DFT results

| compound | symmetry | case | functional | remark | net magnetic moment of the simulation cell (spin only) [μB] | largest local magnetic moment (spin contribution) [μB] |
|---|---|---|---|---|---|---|
| WMoS<sub>2</sub>Se<sub>2</sub> | P-6m2 | substitutional vanadium impurity at the W site, 1 in 4 | PBE+D3(BJ) | doubtful | 0.122 | 0.060 |